* Pb6Ge4Se4TeS5 in Pm: DFT-r2SCAN conduction-band effective mass 0.24 m₀
* Mg₂Al₂ZnS₆ (magnesium aluminum zinc sulfide) in C2/m: SCAN hole effective mass (harmonic mean over directions) 0.740 m₀
* Nb₂FeIr₃ intermetallic in Cmmm: DFT-PBEsol lowest optical phonon frequency at Γ (imaginary shown as negative) 72.52 1/cm
* Cu₆Si₂O₇ in P2/c: DFT-r2SCAN calculated band gap 0.45 eV
* RuAgP (ruthenium silver phosphide) in F4̄3m: PET-OMat-S (machine-learned potential) formation energy per atom 0.10 eV per atom
* Nb₃TeI₇ in P3m1: rev-vdW-DF2 V/N 31.7 Å³/atom
* BaCu₂SnGe (barium copper tin germanide) in I4mm, -1.2% (001) biaxial strain: DFT-PBEsol average DOS within approximately ±0.2 eV of the Fermi level 0.392 states/eV per atom, energy difference ΔE with respect to the unstrained lattice 2.228 meV per atom, mean in-plane stress σ_∥ (positive = tensile) -1.421 GPa
* CsCl-type CoSi, -4.5% (001) biaxial strain, out-of-plane dimension fixed: DFT (LDA) net spin moment 0.11 μ_B/atom
* RuNi₂Pt₂Pd intermetallic in P4/mmm: DFT-r2SCAN (remark: doubtful: the cells may be in different spin or electronic states, so their differences needn't come from the stated change) net spin moment 0.28 μ_B/atom
* ordered Ca₂Mg₀.₅Cd₀.₅PAs in Cm, -0.5% (001) biaxial strain: DFT-HSE06 cell parameter a 15.96 Å, b lattice parameter 4.210 Å, length of lattice vector c 7.317 Å, ρ 3.437 g cm⁻³, average nearest-neighbor distance ⟨d_NN⟩ 2.720 Å, distance from phosphorus to the closest atom in its first coordination shell 2.523 Å
* B₂SbAs in Cm, ordering with Cm symmetry, 50% of pairs unlike: DFT-HSE06 V/N 15.7 Å³/atom
* ordered Hg₀.₅Cd₀.₅S in R3m: DFT-PBEsol (remark: doubtful: the gap is so narrow that the bands may be crossed or inverted) calculated band gap 0.10 eV